Task: estimate the DFT-PBE result for HfO2 [P42/nmc].
Answer: relative permittivity ε$_{r}$ (electronic contribution, averaged over directions) 5.024, directionally averaged long-wavelength refractive index 2.241 and birefringence Δn (n$_{e}$ − n$_{o}$) -0.121
As measured, HfO2 (phase not stated) has an electronic permittivity of 4 (refractive index squared) and a refractive index of 1.95 (infrared).